1. gallium mononitride, Mn$_\text{Ga}$-N$_\text{i}$ associate, charge 0, spin 5/2, about C1 symmetry, nucleus: Ga with 4 N at 1.92 to 1.96 Å, 3.13 Å from the atom with the most spin: DD-PBE0 on HSE06 geometries (remark: a state with opposed spins is lower; not HSE06's ground state; the isotropic part lacks core polarization) A$_{iso}$(⁶⁹Ga) 11.3 MHz, ⁶⁹Ga anisotropic hyperfine parameter b (A∥ = a + 2b) 0.77 MHz
2. β-Ga2O3 (C2/m), N on O's site next to Sn on Ga's site, charge +1, spin 1/2, on the Ga site with 6 O at a mean 2.00 Å and the O site with 3 Ga at a mean 1.87 Å, about Cs symmetry, nucleus: Ga with 4 O at 1.82 to 1.89 Å, 3.46 Å from the atom with the most spin, mean of 2 alike: r2SCAN on HSE06 geometries (remark: the isotropic part lacks core polarization; in a test radical the isotropic part was over 25% off the all-electron value) A$_{iso}$(⁶⁹Ga) -9.41 MHz, ⁶⁹Ga anisotropic hyperfine parameter b (A∥ = a + 2b) 0.39 MHz
3. gallium monophosphide, Au$_\text{Ga}$ center, charge +1, spin 3/2, about Td symmetry, nucleus: Ga with 4 P at 2.35 to 2.37 Å, 3.85 Å from the atom with the most spin, mean of 12 alike: PBEsol on HSE06 geometries (remark: the ground state is unsure; a mean over unlike nuclei or directions; not a gapped ground state in this method; the isotropic part lacks core polarization) A$_{iso}$(⁶⁹Ga) -0.84 MHz, ⁶⁹Ga anisotropic hyperfine parameter b (A∥ = a + 2b) 1.63 MHz